DFT results

When SrFeCoSi$_2$ (space group No. 119) is calculated with PET-OMat-S (machine-learned potential) (remark: without LO-TO splitting), the ω$_{max}$(Γ) is 405 cm⁻¹.
We ran PBEsol on BaGeAs$_2$ (space group No. 122) (remark: without LO-TO splitting) and found that its ω$_{max}$(Γ) is 264 cm⁻¹.
When IrNi$_5$Zn$_6$ (space group No. 65) is calculated with PBEsol (remark: without LO-TO splitting), the ω$_{max}$(Γ) is 277 cm⁻¹.
We ran PET-MAD-S 1.6 (machine-learned potential) on Ti$_3$AuAl$_2$ (space group No. 65) (remark: without LO-TO splitting) and found that its ω$_{max}$(Γ) is 338 cm⁻¹.
When LiNbFeSn (space group No. 216) is calculated with SevenNet-l3i5+D3(BJ) (machine-learned potential) (remark: without LO-TO splitting), the ω$_{max}$(Γ) is 513 cm⁻¹.
We ran PBEsol on TiAgZnIn (space group No. 99) (remark: without LO-TO splitting) and found that its ω$_{max}$(Γ) is 229 cm⁻¹.
We ran PBEsol on SrZnO$_2$ (space group No. 152) (remark: without LO-TO splitting) and found that its ω$_{max}$(Γ) is 625 cm⁻¹.
We ran MACE-MPA-0 (machine-learned potential) on YSc$_2$Pd$_4$In (space group No. 166) (remark: without LO-TO splitting) and found that its ω$_{max}$(Γ) is 171 cm⁻¹.
When CaIr$_2$Zn$_4$ (space group No. 139) is calculated with PET-OMAD-S (machine-learned potential) (remark: without LO-TO splitting), the ω$_{max}$(Γ) is 269 cm⁻¹.
We ran PBEsol on MnPtGe (space group No. 187) (remark: without LO-TO splitting) and found that its ω$_{max}$(Γ) is 243 cm⁻¹.
We ran PBEsol on Co$_6$PdNi (space group No. 156) (remark: without LO-TO splitting) and found that its ω$_{max}$(Γ) is 297 cm⁻¹.
We ran PBEsol on Nb$_8$Ge (space group No. 69) (remark: without LO-TO splitting) and found that its ω$_{max}$(Γ) is 229 cm⁻¹.
When Sc$_4$AsTe$_3$ (space group No. 139) is calculated with PET-MAD-S 1.6 (machine-learned potential) (remark: without LO-TO splitting), the ω$_{max}$(Γ) is 272 cm⁻¹.
We ran PBEsol on Zr$_8$Bi (space group No. 139) (remark: without LO-TO splitting) and found that its ω$_{max}$(Γ) is 181 cm⁻¹.
When Ag$_2$CuSnTe$_4$ (space group No. 121) is calculated with MACE-MPA-0 (machine-learned potential) (remark: without LO-TO splitting), the ω$_{max}$(Γ) is 157 cm⁻¹.
When Ba$_2$La$_4$As$_3$N$_2$ (space group No. 139) is calculated with PBEsol (remark: without LO-TO splitting), the ω$_{max}$(Γ) is 363 cm⁻¹.
When FeCoPt$_4$Ni$_4$ (space group No. 99) is calculated with EAM (force field) (remark: doubtful: it relaxed to a cell whose proportions differ from the given one's by over 8%; without LO-TO splitting), the ω$_{max}$(Γ) is 310 cm⁻¹.
When H$_3$CdSI$_3$ (space group No. 1) is calculated with rVV10 (remark: without LO-TO splitting), the ω$_{max}$(Γ) is 2227 cm⁻¹.
When Pt$_2$SnBi (space group No. 187) is calculated with PBEsol (remark: without LO-TO splitting), the ω$_{max}$(Γ) is 184 cm⁻¹.
We ran MACE-MPA-0 (machine-learned potential) on CoPd$_2$ (space group No. 139) (remark: without LO-TO splitting) and found that its ω$_{max}$(Γ) is 215 cm⁻¹.
We ran PBEsol on HfAsP (space group P4/nmm) (remark: without LO-TO splitting) and found that its ω$_{max}$(Γ) is 335 cm⁻¹.
We ran PET-OMat-S (machine-learned potential) on CaCu$_4$Zn$_2$ (space group No. 139) (remark: without LO-TO splitting) and found that its ω$_{max}$(Γ) is 254 cm⁻¹.
When Ta$_3$VW$_2$ (space group No. 123) is calculated with PET-OMat-S (machine-learned potential) (remark: without LO-TO splitting), the ω$_{max}$(Γ) is 223 cm⁻¹.
We ran PET-OMat-S (machine-learned potential) on Sr$_4$PbS$_5$ (space group No. 87) (remark: without LO-TO splitting) and found that its ω$_{max}$(Γ) is 215 cm⁻¹.